Simulation summary

crystal, space group, functional, total DOS at the Fermi energy calculated with SOC [per eV per atom]
IrMoV6, No. 38, r²SCAN, 0.76